Calculated properties

CoCp2 adsorbed on W(110), with half a layer of O in threefold hollows (2×1), molecular adsorption, coverage 0.88 nm⁻² | r2SCAN+rVV10 | shortest nonbonded distance from C of the adsorbed species to W of the substrate surface 3.27 Å | maximum change in Co–C bond length upon adsorption -0.081 Å | largest change in C-C bond length on adsorption 0.022 Å